{"formula": "IrCdSr2O6", "sg": "C2/m", "xc": "r2SCAN meta-GGA", "energy above the convex hull [meV atom⁻¹]": 10, "atomisation energy per atom [eV atom⁻¹]": 4.81, "density ρ [g/cc]": 7.05, "formation energy with SOC [eV atom⁻¹]": -1.931}
{"formula": "Ta6NiRu", "sg": "Pm-3", "xc": "r2SCAN meta-GGA", "dNN(Ta–Ta) [Å]": 2.55, "NN Ta–Ni separation [Å]": 2.85, "NN Ta–Ru separation [Å]": 2.85}
{"formula": "FeCoYb2O6", "sg": "C2/m", "xc": "r²SCAN+U", "heat of formation [eV atom⁻¹]": -2.4}
{"formula": "C37H28O4", "sg": "I-4", "xc": "HSE06 hybrid DFT", "theoretical electronic band gap [eV]": 4.3}